At the r²SCAN+rVV10 level, Mo0.5W0.5Te2 on ZrS2 (remark: unreliable, as it has next to no gap) shows an interface binding energy of 15.9 meV/Å², a van der Waals gap of 3.58 Å and an interfacial dipole step ΔV of -0.269 eV.
According to r²SCAN+rVV10, the BN(0001) [P6₃/mmc]/InSb(110) [F4̄3m] interface has a work per unit area to separate the interface into two free surfaces of 0.218 J/m2, a shortest film–substrate distance of 3.59 Å and an interface dipole barrier of -0.176 eV.
According to r²SCAN+rVV10 with HSE06 band edges, Fm-3m TiN(100) on Fm-3m LaN(100) (remark: this method failed a lab check: a barrier's change between two metals on one substrate) has a Schottky barrier Φn of -0.608 eV and a Schottky barrier Φp of 1.25 eV.
At the r²SCAN level, AlZr on amorphous SiO2 (remark: a learned potential made the glass) shows an eWF of 3.79 eV, a separated-electrode WF of 3.85 eV and a rigid work of separation of 1.10 J/m2.
At the r²SCAN+rVV10 level, the Mo₃B₂(201) [P4/mbm]/NiO(100) [Fm3̄m] interface shows a shortest film–substrate distance of 2.12 Å and an interface dipole barrier of 1.01 eV.
According to r²SCAN+rVV10 with HSE06 band edges, R32 Ni3S2(10-11) on R-3m Ca2PI(10-14) (remark: this method failed a lab check: a barrier's change between two metals on one substrate) has a Schottky barrier Φn of 1.53 eV and a Schottky barrier Φp of 0.791 eV.
At the r²SCAN+rVV10 level, the AlN(101̄0) [P6₃mc]/Si₃N₄(112̄0) [P6₃/m] interface shows a work per unit area to separate the interface into two free surfaces of 1.93 J/m2, a shortest film–substrate distance of 1.54 Å and an interface dipole barrier of -2.75 eV.
According to r²SCAN, Hf2TiN3 (space group I4/mmm) (remark: the crystal is unstable) has an energy released on reaction with solid magnesium of 0.73 eV per Mg atom.